DFT results

r2SCAN meta-GGA predicts that a (010)-oriented TaNb₂CN₂ surface [Imm2] (4.4 Å thick layer) has a work function of 3.15 eV.
DFT-LDA predicts that a (101)-oriented LaRu₂P₂ surface [I4/mmm] (11.3 Å thick layer) has a work function of 4.89 eV.
DFT (PBEsol) predicts that a (001)-oriented MnP-type platinum silicide surface (5.9 Å thick layer) has a work function of 4.79 eV. Experiment gives PtSi (Pnma) a work function of 4.97 eV.
revPBE+D3(BJ) predicts that a (100)-oriented SrAg₂As₂ surface [P4/nmm] (6.6 Å thick layer) has a work function of 4.15 eV.
DFT (PBE) gives a (010)-oriented TiIrSi₂ surface [Pmc2₁] (9.3 Å thick layer) a work function of 4.72 eV.
r2SCAN meta-GGA predicts that a (100)-oriented Nb₂CN surface [Imm2] (4.5 Å thick layer) has a work function of 3.96 eV.
r2SCAN meta-GGA predicts that a (010)-oriented TiWSi₄ surface [Amm2] (5.0 Å thick layer) has a work function of 4.76 eV.
r2SCAN meta-GGA predicts that a (100)-oriented TaWGe₂Si₂ surface [C2/m] (4.1 Å thick layer) has a work function of 4.49 eV.